Calculated properties

an orthorhombic Cu₃Ge(100)/hexagonal BeO(101̄0) Schottky contact was studied in r²SCAN+rVV10 with HSE06 band edges (remark: this method failed a lab check: a barrier's change between two metals on one substrate), where its electron barrier equals 5.24 eV and its hole barrier equals 4.35 eV. Within r²SCAN+rVV10, Im-3m Nb(110) on P-3c1 Mg4Ta2O9(0001), fit 2 is found to have a shortest distance across of 2.26 Å and an interface dipole of 2.46 eV. cubic Sr₃SnO(110)/cubic InAs(110) was studied in r²SCAN+rVV10, where its shortest distance across equals 2.74 Å and its interface dipole equals -2.30 eV. Within r²SCAN+rVV10 with HSE06 band edges, a trigonal Co₂AlSi₂(0001)/rhombohedral ZnGeO₃(0001) Schottky contact (remark: this method failed a lab check: a barrier's change between two metals on one substrate) is found to have an electron barrier of 0.731 eV and a hole barrier of 3.73 eV. F-43m AlP(111)B on R-3m YOF(0001), fit 2 was studied in r²SCAN+rVV10 with HSE06 band edges, where its valence offset (film less substrate) equals 2.40 eV and its conduction offset (film less substrate) equals -2.00 eV. Y₂MnC₄ (Ibam) was studied in r²SCAN, where its density equals 4.99 g/cm³, its energy above competing phases equals 24 meV/atom, its cohesive energy equals 6.35 eV/atom and its states at Fermi level equals 0.30 per eV per atom. Within r²SCAN, La5Ga2Bi (I4/mcm) is found to have a volume of 31.9 Å³/atom. I-42d CuGaS2(110) on Fd-3m Si(100), fit 3 was studied in r²SCAN+rVV10 with HSE06 band edges, where its valence offset (film less substrate) equals -0.393 eV and its conduction offset (film less substrate) equals 0.675 eV. tetragonal CoPt(101)/hexagonal Ti₂GaC(0001) was studied in r²SCAN+rVV10, where its shortest distance across equals 2.46 Å. Within r²SCAN+rVV10, cubic ScAl₃(100)/tetragonal Ba₂ZrO₄(001) (remark: this method failed a lab check: work of separation) is found to have a work of separation of 1.41 J/m². orthorhombic TiSi(001)/cubic MgSe₂(110) was studied in r²SCAN+rVV10 (remark: this method failed a lab check: work of separation), where its work of separation equals 1.67 J/m². Within r²SCAN+rVV10 with HSE06 band edges, Fm-3m CaO(100) on F-43m GaAs(110) is found to have a valence offset (film less substrate) of -1.77 eV and a conduction offset (film less substrate) of 2.24 eV. tetragonal In(101)/orthorhombic AuSn₄(001), coincidence cell 3 was studied in r²SCAN+rVV10, where its work of separation equals 0.999 J/m², its shortest distance across equals 2.92 Å and its contact potential equals -0.307 eV. Within r²SCAN+rVV10 with HSE06 band edges, a rhombohedral GeSb₂Te₄(0001)/tetragonal Ba₂HfS₄(101) stack is found to have a valence offset (film less substrate) of 0.940 eV and a conduction offset (film less substrate) of -0.455 eV. Within r²SCAN+rVV10, K(110) on Sn-ended Ti2SnC(0001) (211 MAX structure) is found to have a work of separation of 1.25 J/m², a work of adhesion (at most twice the metal's surface energy) of 0.265 J/m², a contact angle of 0 degrees and a spacing of 2.90 Å. Within r²SCAN, Fe3Rh2Ga3 (R3m) is found to have a density of 9.24 g/cm³, an energy above competing phases of 127 meV/atom, a cohesive energy of 4.47 eV/atom and a states at Fermi level of 0.61 per eV per atom. Within r²SCAN, Y₃Si₅/Si(001), with interfacial As is found to have an interface energy of 0.899 J/m². cubic Co(100)/trigonal SrMg₂Bi₂(0001), coincidence cell 3 was studied in r²SCAN+rVV10, where its shortest distance across equals 2.54 Å and its interface dipole equals 1.31 eV. cubic NdPt₂(100)/tetragonal WO₃(001) was studied in r²SCAN+rVV10 (remark: this method failed a lab check: work of separation), where its work of separation equals 2.71 J/m². cubic Ni₃Si(110)/tetragonal CuBS₂(101) was studied in r²SCAN+rVV10 (remark: this method failed a lab check: work of separation), where its work of separation equals 2.56 J/m². Within r²SCAN+rVV10, cubic TmTl(100)/orthorhombic SrHfO₃(010) (remark: this method failed a lab check: work of separation) is found to have a work of separation of 2.21 J/m². Within r²SCAN, Co2Si on Si(111) is found to have an interface energy of 0.0620 J/m². Within r²SCAN+rVV10, YOI on HfS3 is found to have a binding energy of 13.4 meV/Å², a spacing of 3.62 Å and an interface dipole of -0.0200 eV. a cubic BaTe(100)/cubic Rb₃AuO(100) stack was studied in r²SCAN+rVV10 with HSE06 band edges, where its valence offset (film less substrate) equals 0.474 eV and its conduction offset (film less substrate) equals 1.55 eV. Within r²SCAN+rVV10, cubic Pd(111)/cubic CdSe(110), coincidence cell 3 (remark: this method failed a lab check: work of separation) is found to have a work of separation of 1.58 J/m². Within r²SCAN+rVV10, single-layer ZrS₂/Cr(110) (remark: the sheet didn't stay whole) is found to have a unrelaxed work of separation of 3.02 J/m², a spacing of 1.81 Å, a work function of the contact of 4.92 eV and a change of vacuum level on adding the sheet of 0.161 eV. AlAs/ZnSe on Ge(110) was studied in HSE06 + SOC, where its hole barrier from the first layer into the second equals 0.523 eV, its theoretical first layer's gap equals 1.97 eV and its theoretical second layer's gap equals 2.32 eV. Experiment gives the interface of ZnSe with AlAs a valence band offset of 0.4 eV (AlAs's edge is the higher). the MoₓW₁₋ₓSe₂ (x = 0.25)/ZrSSe vdW heterojunction was studied in r²SCAN+rVV10, where its binding energy equals 15.7 meV/Å², its spacing equals 3.48 Å and its interface dipole equals -0.106 eV. single-layer GaS/IrO₂(110) was studied in r²SCAN+rVV10 with HSE06 band edges (remark: this method failed a lab check: a barrier's change between two contacts, against spectra), where its electron barrier equals 2.10 eV and its hole barrier equals 1.17 eV. Within r²SCAN+rVV10 with HSE06 band edges, a rhombohedral SnSb₂Te₄(0001)/cubic CaF₂(111) stack is found to have a valence offset (film less substrate) of 4.81 eV and a conduction offset (film less substrate) of -4.46 eV. a TaN(101̄0) [P6̄m2]/rhombohedral LaCuO₂(011̄2) Schottky contact, coincidence cell 2 was studied in r²SCAN+rVV10 with HSE06 band edges (remark: this method failed a lab check: a barrier's change between two metals on one substrate), where its electron barrier equals 2.37 eV and its hole barrier equals 1.45 eV. Within r²SCAN+rVV10 with HSE06 band edges, an orthorhombic Tl₂BeF₄(100)/orthorhombic Ta₃N₅(110) stack is found to have a valence offset (film less substrate) of -2.17 eV and a conduction offset (film less substrate) of 0.663 eV.